DFT results

Compound, Case, Functional, Remark, Result
Mo thermal ALD process MoI₄/NH₃/H₂ on Mo(110), "doses: 10 Pa for 2 s then 100 Pa for 10 s then 100 Pa for 10 s, with 5 s purges", a mean-field microkinetic model on optB88-vdW//rev-vdW-DF2 (worse than guessing on published processes), "this model missed its lab check; unlimited, CVD-like growth from an endless supply of gas, with solid MoN favoured", net Mo gain per ALD cycle at a substrate temperature of 300 °C 1.4 atoms/nm²
"three-step thermal ALD of MoSi₂ with MoF₆, Si₂Cl₆ and H₂ pulses, in that order, on Si-terminated tetragonal MoSi₂(112)", "doses: 10 Pa for 2 s then 100 Pa for 10 s then 100 Pa for 10 s, with 5 s purges", a mean-field microkinetic model on rev-vdW-DF2 (worse than guessing on published processes), "this model missed its lab check; saturation is unsure, as dense layers rebuild the surface; no growth of MoSi2; that may be false, as this functional puts deposition too far uphill; not yet steady", net Mo gain per ALD cycle at a substrate temperature of 100 °C 0.00 atoms/nm²; net Si gain per ALD cycle at a substrate temperature of 100 °C -0.030 atoms/nm²; net Mo gain per ALD cycle at a substrate temperature of 300 °C 0.00 atoms/nm²; net Si gain per ALD cycle at a substrate temperature of 300 °C -0.032 atoms/nm²
thermal atomic layer deposition of Mo₃Si from MoI₄ followed by Si₃H₈ on the Si-terminated Mo₃Si(110) surface, "doses: 10 Pa for 2 s then 100 Pa for 10 s, with 5 s purges", a mean-field microkinetic model on rev-vdW-DF2 (worse than guessing on published processes), "this model missed its lab check; growth from the precursor alone may be false; some by-products' volatility is assumed; by-products leave only because the model's crowding weakens their binding; self-limited growth, off the film's composition", net Mo gain per ALD cycle at a substrate temperature of 100 °C 6.7 atoms/nm²; net Si gain per ALD cycle at a substrate temperature of 100 °C 13 atoms/nm²